DFT results

crystal & space group & case & method & remark & enthalpy of formation [eV/atom] \\
\hline
Zr2GaN & R3m & - & PBEsol & - & -1.26 \\
AgInTiS₃ & No. 63 & - & r2SCAN+D3(BJ)-ATM & - & -0.97 \\
Y₅RhAu₄ & No. 123 & - & r²SCAN & - & -0.92 \\
TaNbCo2 & P21/m & - & MACE-MPA-0 (machine-learned potential) & - & -0.19 \\
Co₄AlSi₃Ge₄ & No. 121 & - & PET-OMat-S (machine-learned potential) & - & -0.28 \\
Ca₂Sn₂SeS₃ & No. 139 & - & HSE06 & - & -1.31 \\
LaScZn2 & P4/mmm & - & PET-OMAD-S (machine-learned potential) & - & -0.36 \\
Hf₂WAl₂Ga & No. 12 & - & HSE06 & - & -0.40 \\
W2ReS4Se2 & Cm & - & HSE06+D3(BJ) & doubtful: it includes the strain energy of another functional's geometry & -0.67 \\
Sc3AlTe6 & R-3 & - & SCAN+rVV10 & - & -1.10 \\
Ba₂Sr₄TiO₈ & No. 139 & - & SevenNet-l3i5+D3(BJ) (machine-learned potential) & - & -2.79 \\
Pt₃S₂Te₂Se₂ & - & ultrathin sheet & r²SCAN & - & -0.40 \\